Q: What does r2SCAN+rVV10 give for the (10-10) surface of Sc3RhAl3Ge2 in P-62m?
A: The surface energy is 1.58 J/m².

Task: estimate the DFT (r2SCAN) result for the Fe4CoIn2 (01-18) surface in R-3m.
Answer: work function 4.19 eV

Task: estimate the DFT (r2SCAN) result for Ca2Ni3Ga5 in Ibam.
Answer: volume 16.7 Å³ per atom

Task: estimate the DFT (r2SCAN) result for Tb4Pt3Cu in Pm.
Answer: shear modulus 33 GPa and Young's modulus 89 GPa

Task: estimate the DFT (r2SCAN) result for GdIrGe in Pnma.
Answer: magnetic moment 0.00 μB per atom

Q: What does DFT (PBEsol) give for ZrNi4Sn in F-43m?
A: The bulk modulus is 187 GPa.

Task: estimate the DFT (r2SCAN) result for Hf12Zr4CN15 in P-3m1 (no spin).
Answer: formation energy -1.87 eV per atom

Q: What does r2SCAN+U give for DyCoO3 in Pnma?
A: The density is 8.77 g/cm³.

Task: estimate the DFT (PBEsol) result for InHf3N2 in P6_3/mmc.
Answer: shear modulus 113 GPa and Young's modulus 282 GPa

Task: estimate the r2SCAN0 result for Ca23CrZr4O32 in P2/m.
Answer: volume 14.2 Å³ per atom

Q: What does r2SCAN+rVV10 give for CsTi2OTe2 in P4/mmm?
A: The density is 5.50 g/cm³, the energy above competing phases is -38 meV/atom, the cohesive energy is 4.80 eV/atom and the states at Fermi level is 0.30 per eV per atom.

Task: estimate the r2SCAN+U, scaled to measurement result for post-perovskite CaPtO3.
Answer: energy of Mn²⁺'s emission from r2SCAN+U 2.06 eV